First-principles data

Q: What does DFT-HSE06 give for a vacancy of O next to a vacancy of O in HfO2 [Pca21] (charge +1, spin 1/2, on the O site with 3 Hf at a mean 2.10 Å and the O site with 4 Hf at a mean 2.18 Å, about C1 symmetry, nucleus: Hf with 6 O at 2.03 to 2.20 Å, 5.12 Å from the atom with the most spin) (remark: hardly checked against measurements for such a metal; the electron may be partly the host's own; the orbital term is left out, and may be large; the isotropic part lacks core polarization)?
A: The ¹⁷⁷Hf A-tensor eigenvalue of smallest magnitude is 14.0 MHz, the ¹⁷⁷Hf A-tensor eigenvalue of intermediate magnitude is 14.3 MHz and the ¹⁷⁷Hf principal hyperfine coupling constant (largest in magnitude) is 18.1 MHz.